r2SCAN+rVV10 gives a CuAl₂PN₄(1 1 0) slab [I4̄2m] a γ_surf of 2.59 J/m^2. r2SCAN meta-GGA predicts that the (110) surface of Ni2AlSi [Fm-3m] (no spin) has a γ_surf of 1.31 J/m^2.